Computed values

Q: What does SevenNet-0+D3(BJ) (machine-learned potential) give for Ti$_{3}$SeO$_{5}$ (P31m) (remark: doubtful: the cell is unstable against strain in DFT)?
A: The C$_{44}$ is 1.20 GPa and the isotropic Poisson ratio (VRH) is 0.285.